We ran HSE06 on monoclinic Y3LuGa4 (Cm) and found that its DOS within ~0.4 eV of E_F is 0.539 states/eV per atom and its maximum zone-centre vibrational frequency of the computational cell is 208.8 cm-1. When LaMnRuP2 (I-4m2) is calculated with PBEsol, the DOS within ~0.4 eV of E_F is 0.649 states/eV per atom. When Mg3CuO4 (Pm-3m) is calculated with LDA, the DOS within ~0.4 eV of E_F is 0.163 states/eV per atom and the maximum zone-centre vibrational frequency of the computational cell is 563.4 cm-1. We ran LAK on tetragonal Ru2NiPdP2 (P-4m2) (remark: doubtful) and found that its DOS within ~0.4 eV of E_F is 0.500 states/eV per atom. When tetragonal cupric oxide (P4_2/mmc) is calculated with PBEsol, the DOS within ~0.4 eV of E_F is 0.569 states/eV per atom. We ran BEEF-vdW on triclinic PdTe5 (P-1) and found that its DOS within ~0.4 eV of E_F is 0.502 states/eV per atom. We ran PBEsol on SrSb3 (C2/m) and found that its DOS within ~0.4 eV of E_F is 0.241 states/eV per atom. When monoclinic TaNbMo10 (C2/m) is calculated with HSE06, the DOS within ~0.4 eV of E_F is 0.409 states/eV per atom. We ran PBEsol+SOC on trigonal Co2Ni (P-3m1) and found that its DOS within ~0.4 eV of E_F is 1.149 states/eV per atom, its highest spin moment of any atom is 1.634 μB and its largest magnitude of the atomic orbital moment μ_L is 0.068 μB. We ran r²SCAN+SOC on hexagonal MgTa3B8 (P6/mmm) and found that its DOS within ~0.4 eV of E_F is 0.237 states/eV per atom. When orthorhombic palladium (Cmcm) is calculated with r²SCAN, the DOS within ~0.4 eV of E_F is 1.782 states/eV per atom. When cubic iron(II,III) sulfide (Fd-3m) is calculated with LDA (remark: doubtful), the DOS within ~0.4 eV of E_F is 1.021 states/eV per atom, the near-E_F spin polarization is -32.42 % and the highest spin moment of any atom is 1.122 μB. When Co3InC (Pm-3m) is calculated with PBEsol+SOC, the DOS within ~0.4 eV of E_F is 0.902 states/eV per atom. We ran optB86b-vdW on Ti2CoAl2 (P-1) and found that its DOS within ~0.4 eV of E_F is 0.951 states/eV per atom. We ran HSE06 on monoclinic In5P2N2Sb (Cm) and found that its DOS within ~0.4 eV of E_F is 0.074 states/eV per atom. When rhombohedral Y2GeS (R-3m) is calculated with HISS, the DOS within ~0.4 eV of E_F is 0.155 states/eV per atom. We ran LDA on hexagonal molybdenum phosphide (P-6m2) and found that its DOS within ~0.4 eV of E_F is 0.388 states/eV per atom. When V2Fe3Al (P4/mmm) is calculated with r²SCAN, the DOS within ~0.4 eV of E_F is 0.585 states/eV per atom, the near-E_F spin polarization is 37.93 % and the highest spin moment of any atom is 1.854 μB. When tetragonal CoPt4Zn (P4/mmm) is calculated with PBEsol, the DOS within ~0.4 eV of E_F is 0.797 states/eV per atom, the near-E_F spin polarization is -27.60 % and the highest spin moment of any atom is 1.998 μB. When orthorhombic HfMoGe (Pnma) (+4.5% (100) biaxial strain) is calculated with WC, the DOS within ~0.4 eV of E_F is 0.528 states/eV per atom. When monoclinic Pb2Si2CGe3 (Cm) is calculated with HISS, the DOS within ~0.4 eV of E_F is 0.052 states/eV per atom. We ran PBEsol on monoclinic Zr3Rh6Fe2Co (C2/m) (remark: not the ground state) and found that its DOS within ~0.4 eV of E_F is 1.089 states/eV per atom, its near-E_F spin polarization is -12.65 %, its G_Hill is 87.35 GPa, its Hill-averaged Young's modulus is 225.7 GPa, its highest spin moment of any atom is 2.549 μB and its Poisson's ratio from the Hill-averaged bulk and shear moduli is 0.292. We ran r²SCAN+SOC on tetragonal LaW2Si2C (P4/mmm) and found that its DOS within ~0.4 eV of E_F is 0.388 states/eV per atom. We ran PBEsol on tetragonal LuSc4 (I4/mmm) and found that its DOS within ~0.4 eV of E_F is 1.721 states/eV per atom, its G_Hill is 26.18 GPa, its Hill-averaged Young's modulus is 67.33 GPa, its elastic stiffness coefficient c11 is 94.95 GPa, its elastic stiffness coefficient c12 is 19.83 GPa and its elastic stiffness coefficient c13 is 42.59 GPa.